Simulation summary

gaseous Cr(CO)5(PH3)⁻ (doublet, in loosely held pieces, anion of: pentacarbonyl(phosphine)chromium) was studied in ωB97X-D3(BJ), where its smallest Cr–C separation equals 1.816 angstrom and its chromium–phosphorus distance equals 3.931 angstrom.